## SiO2(101) (α-cristobalite, 4.9 single silanols/nm²), band of the C-C stretch of CH bonded to two C and Ru (the higher in wavenumber of 2 such; 2 modes per cell) at the reacting site after the step O-H* + RuCp2 → O-Ru(C5H5)* + CpH, simulation cell of 1.6 nm²
PBEsol results
remark: not checked against measurements; the product may have lower forms; rough, from few k-points
infrared intensity (per cell, summed over both in-plane directions): 2.1 km/mol

## H/Si(100)-(2×1) at 1 ML coverage (one H on each dimerized Si), band of the rock of CH2 bonded to C and Si (mixed with the rock of CH2 bonded to two C; one mode per cell) at the reacting site after the step Si-H* + Si(nPr)Cl3 → Si-Si(nPr)Cl2* + HCl, simulation cell of 1.2 nm²
r2SCAN+rVV10 results
remark: not checked against measurements; this method's intensities are noisy on Si and Ge, and weak ones by twofold or more; the product may have lower forms
infrared intensity (per cell, field normal to the surface): 13 km/mol

## (0001)-oriented hexagonal La2O3 with a hydroxylated surface (OH coverage: 10.0 nm⁻²), band of the bend of OH bonded to three La (the 3rd highest in wavenumber of 6 such; one mode per cell), simulation cell of 1.2 nm²
PBEsol results
remark: not checked against measurements; one of several forms of this termination; rough, from few k-points
infrared intensity (per cell, summed over both in-plane directions): 110 km/mol

## NH2/NH-terminated β-Si3N4(0001) (6.0 NH2 nm⁻², 6.0 NH nm⁻²), band of the torsion of CH3 bonded to N (mixed with the torsion of CH3 bonded to C; 2 modes per cell) at the reacting site after the step N-H* + Hf(NEtMe)4 → N-Hf(NEtMe)3* + HNEtMe, simulation cell of 1.5 nm²
r2SCAN+rVV10 results
remark: not checked against measurements; the product may have lower forms; less sure, as it couples to atoms that were held
infrared intensity (per cell, field normal to the surface): 6.0 km/mol